formula  space group  system  method  remark  A(¹¹⁹Sn) principal value (smallest in magnitude) [MHz]  intermediate-magnitude principal value of the ¹¹⁹Sn hyperfine tensor [MHz]  tin-119 hyperfine tensor eigenvalue with the largest absolute value [MHz]
rutile SnO₂  P4₂/mnm  mercury-for-tin substitution (HgSn), charge 0, spin 1, about D2h symmetry, nucleus: Sn with 6 O at 2.04 to 2.07 Å, 3.23 Å from the atom with the most spin, mean of 2 alike  HSE06  the isotropic part lacks core polarization  126  130  131